Calculated properties

| Formula | Space group | Case | Functional | Remark | Defect formation energy [eV] |
|---|---|---|---|---|---|
| Ge8S3Se5 | P1 | neutral sulfur-on-selenium antisite defect (site 3 of 4), vs. pure elements, 32 atoms/cell | PET-OMat-S (machine-learned potential) | doubtful: it includes the strain energy of another functional's geometry | -0.1 |
| NbW3Mo2 | P4/mmm | neutral tungsten vacancy (next to 4 Mo and 4 W), vs. pure elements, 24 atoms/cell | optB88-vdW | doubtful: it includes the strain energy of another functional's geometry | 3.8 |
| CaSb2S4 | P1 | neutral interstitial sulfur, vs. pure elements, 28 atoms/cell | HSE06 | doubtful: it includes the strain energy of another functional's geometry | 0.7 |
| Mo2Re2S5Te3 | Pm | neutral rhenium vacancy (4-fold site), vs. pure elements, 48 atoms/cell | r2SCAN+rVV10 | - | 1.5 |